Simulation summary

At the PBEsol + Landauer transport level, the L12 Al3Sc(111) / 6 atomic planes of rock-salt TiN(001) / L12 Al3Sc(111) junction (stack read upward, surface meshes matched 3:10:3 by count, imposed strain up to 2.3%, close-packed rows and the two electrodes each aligned) (remark: the same calculation in r2SCAN missed its lab check on sharp joins of pure metals; an idealized interface) shows a RA product of 4.53 fΩ m², a 1 − T̄ (T̄ = mean electron transmission probability) of 71.2 % and a Landauer–Büttiker conductance per unit area of 0.1570 ×10¹⁵ S/m². At the rev-vdW-DF2 level, BCl₃ adsorbed on the bare (0001) facet of Co (coverage 1.19 per nm², reacted: split into BCl (on Co) and 2 × Cl (on Co), 2 B-Cl bonds opened) (remark: the same calculation in r2SCAN+rVV10 missed its lab check; other products may be lower) shows an E_ads for reactive adsorption from the gas phase (negative if exothermic) of -2.72 eV.